First-principles data

RPBE//r2SCAN+rVV10 predicts that the etch step (*O)3Si(OCH3) + HF(g) + HF(g) → (*O)3SiF + CH3OH(g) + HF(g) (HF replacing OCH3, with a second HF as the proton's relay) on α-cristobalite SiO2(101) at 4.9 OCH3/nm² (A_cell = 1.63 nm²) (remark: r2SCAN+rVV10 missed its lab check on barriers) has an activation barrier (from the adsorbed state) of 1.33 eV, a transition-state energy (relative to the separated reactants) of 0.82 eV, a reverse barrier (from the adsorbed products) of 1.80 eV and an overall barrier (largest rise from any state to a later one, desorption included) of 1.33 eV.